Q: What does r2SCAN+rVV10 give for CuAl(001) [C2/m] on a RbLaO₂(0001) [R-3m] substrate (remark: this method failed a lab check: work of separation)?
A: The work per unit area to separate the interface into two free surfaces is 0.363 J m⁻².

Q: What does r2SCAN+rVV10 give for TiAl₃(112) [I4/mmm] on a La(100) [Fm-3m] substrate?
A: The work per unit area to separate the interface into two free surfaces is 2.17 J m⁻², the minimum interfacial distance is 2.83 angstrom and the work function difference (TiAl₃ minus La) is 1.37 eV.

Q: What does r2SCAN+rVV10 give for ScS(100) [Fm-3m] on a CeO₂(110) [Fm-3m] substrate (remark: this method failed a lab check: work of separation)?
A: The work per unit area to separate the interface into two free surfaces is 2.63 J m⁻².

Task: estimate the r2SCAN+rVV10 result for Pm-3m ScPt3(100) on Pnnm RuSb2(010), fit 2 (remark: this method failed a lab check: work of separation).
Answer: work per unit area to separate the interface into two free surfaces 2.45 J m⁻²

Task: estimate the r2SCAN+rVV10 result for HgI₂(001) [P4₂/nmc] on a NdOCl(001) [P4/nmm] substrate.
Answer: work per unit area to separate the interface into two free surfaces 0.154 J m⁻², minimum interfacial distance 3.65 angstrom and potential step due to the interface dipole -0.202 eV

Task: estimate the r2SCAN+rVV10 result for Ta₂N(11-2-1) [P-31m] on a LaRh(111) [Cmcm] substrate.
Answer: work per unit area to separate the interface into two free surfaces 2.84 J m⁻², minimum interfacial distance 2.48 angstrom and work function difference (Ta₂N minus LaRh) 1.10 eV

Q: What does r2SCAN+rVV10 give for NaRhO₂(10-14) [R-3m] on a Si(100) [Fd-3m] substrate?
A: The work per unit area to separate the interface into two free surfaces is 2.40 J m⁻², the minimum interfacial distance is 1.69 angstrom and the potential step due to the interface dipole is -0.935 eV.

Task: estimate the r2SCAN+rVV10 result for BaMg₂Sb₂(0001) [P-3m1] on an YOF(0001) [R-3m] substrate.
Answer: work per unit area to separate the interface into two free surfaces 0.474 J m⁻², minimum interfacial distance 1.99 angstrom and potential step due to the interface dipole 1.33 eV

Task: estimate the r2SCAN+rVV10 result for Pt(111) [Fm-3m] on a MgCN₂(01-12) [R-3m] substrate (remark: this method failed a lab check: work of separation).
Answer: work per unit area to separate the interface into two free surfaces 0.827 J m⁻²

Task: estimate the r2SCAN+rVV10 result for Cr₃Si(110) [Pm-3n] on a GaAs(110) [F-43m] substrate (remark: this method failed a lab check: work of separation).
Answer: work per unit area to separate the interface into two free surfaces 3.35 J m⁻²

Task: estimate the r2SCAN+rVV10 result for SiC(110) [F-43m] on an AgAlTe₂(110) [I-42d] substrate.
Answer: work per unit area to separate the interface into two free surfaces 1.30 J m⁻², minimum interfacial distance 1.99 angstrom and potential step due to the interface dipole 0.365 eV

Task: estimate the r2SCAN+rVV10 result for YP(100) [Fm-3m] on a CaCN₂(01-12) [R-3m] substrate (remark: this method failed a lab check: work of separation).
Answer: work per unit area to separate the interface into two free surfaces 0.653 J m⁻²

Task: estimate the r2SCAN+rVV10 result for P63/mmc Hf(10-11) on I4/mmm TiAl3(101).
Answer: work per unit area to separate the interface into two free surfaces 3.51 J m⁻², minimum interfacial distance 2.64 angstrom and work function difference (Hf minus TiAl₃) -0.374 eV

Task: estimate the r2SCAN+rVV10 result for Nb(110) [Im-3m] on a Bi₂Te₂S(0001) [R-3m] substrate (remark: this method failed a lab check: work of separation).
Answer: work per unit area to separate the interface into two free surfaces 1.94 J m⁻²

Q: What does r2SCAN+rVV10 give for AuBr(001) [P4₂/ncm] on a BP(110) [F-43m] substrate?
A: The work per unit area to separate the interface into two free surfaces is 0.212 J m⁻², the minimum interfacial distance is 3.34 angstrom and the potential step due to the interface dipole is -0.0538 eV.

Task: estimate the r2SCAN+rVV10 result for ThN(100) [Fm-3m] on an Ag(111) [Fm-3m] substrate, coincidence cell 2.
Answer: work per unit area to separate the interface into two free surfaces 1.93 J m⁻², minimum interfacial distance 3.07 angstrom and work function difference (ThN minus Ag) -2.02 eV